With r²SCAN+rVV10, averaged at 300 K, we obtain for wolframite-type scandium tantalate a mean hole mass of 3.464 mₑ.